{"compound": "Pd3AgS4", "space_group": "P42/m, no. 84", "system": "neutral vacancy on the Pd sublattice (V_{Pd}) (site 2 of 2), cell size N_atoms = 32", "method": "DFT (r2SCAN)", "mean outward NN displacement Δr around the defect [Å]": 0.010, "maximum atomic displacement in the host lattice [Å]": 0.123}
{"compound": "MnAu14Ge", "space_group": "Amm2, no. 38", "system": "neutral vacancy on the Au sublattice (V_{Au}) (site 4 of 7), cell size N_atoms = 32", "method": "DFT-PBEsol", "mean outward NN displacement Δr around the defect [Å]": -0.062, "maximum atomic displacement in the host lattice [Å]": 0.179}
{"compound": "ZrTiNbN3", "space_group": "I4mm, no. 107", "system": "neutral Nb-on-Zr antisite defect (Nb_{Zr}), cell size N_atoms = 30", "method": "DFT (r2SCAN)", "mean outward NN displacement Δr around the defect [Å]": -0.004, "maximum atomic displacement in the host lattice [Å]": 0.068}
{"compound": "Fr2ZnF5", "space_group": "P4/mmm, no. 123", "system": "neutral vacancy on the F sublattice (V_{F}) (6-fold site), cell size N_atoms = 32", "method": "DFT (r2SCAN)", "mean outward NN displacement Δr around the defect [Å]": 0.155, "maximum atomic displacement in the host lattice [Å]": 0.155}
{"compound": "Mg5Pt3", "space_group": "P-1, no. 2", "system": "neutral vacancy on the Mg sublattice (V_{Mg}) (site 3 of 3), cell size N_atoms = 32", "method": "DFT-PBEsol", "mean outward NN displacement Δr around the defect [Å]": -0.026, "maximum atomic displacement in the host lattice [Å]": 0.612}
{"compound": "CrPt4PdP", "space_group": "P4/mmm, no. 123", "system": "neutral vacancy on the Pd sublattice (V_{Pd}), cell size N_atoms = 28", "method": "DFT-PBEsol", "mean outward NN displacement Δr around the defect [Å]": -0.053, "maximum atomic displacement in the host lattice [Å]": 0.067}
{"compound": "Mn6B2Si", "space_group": "Immm, no. 71", "system": "neutral vacancy on the Si sublattice (V_{Si}) (10-fold site), cell size N_atoms = 36", "method": "DFT (r2SCAN)", "mean outward NN displacement Δr around the defect [Å]": -0.023, "maximum atomic displacement in the host lattice [Å]": 0.102}
{"compound": "In4HgTe3", "space_group": "P2/c, no. 13", "system": "neutral vacancy on the In sublattice (V_{In}) (next to 1 Hg and 5 Te), cell size N_atoms = 32", "method": "DFT (r2SCAN)", "mean outward NN displacement Δr around the defect [Å]": 0.029, "maximum atomic displacement in the host lattice [Å]": 0.210}
{"compound": "SrPd4Ag", "space_group": "F-43m, no. 216", "system": "neutral vacancy on the Sr sublattice (V_{Sr}), cell size N_atoms = 24", "method": "DFT (r2SCAN)", "mean outward NN displacement Δr around the defect [Å]": -0.168, "maximum atomic displacement in the host lattice [Å]": 0.660}
{"compound": "ZnIn2Se4 (zinc indium selenide)", "space_group": "P-42m, no. 111", "system": "neutral vacancy on the Zn sublattice (V_{Zn}), cell size N_atoms = 28", "method": "DFT (r2SCAN)", "mean outward NN displacement Δr around the defect [Å]": -0.406, "maximum atomic displacement in the host lattice [Å]": 0.566}
{"compound": "Sc3Ag4Ge2", "space_group": "P31m, no. 157", "system": "neutral Ag-on-Sc antisite defect (Ag_{Sc}), cell size N_atoms = 27", "method": "DFT (r2SCAN)", "mean outward NN displacement Δr around the defect [Å]": 0.018, "maximum atomic displacement in the host lattice [Å]": 0.184}
{"compound": "YAg7Al5", "space_group": "C2, no. 5", "system": "neutral Ag-on-Al antisite defect (Ag_{Al}) (site 3 of 3), cell size N_atoms = 26", "method": "DFT (r2SCAN)", "mean outward NN displacement Δr around the defect [Å]": 0.035, "maximum atomic displacement in the host lattice [Å]": 0.142}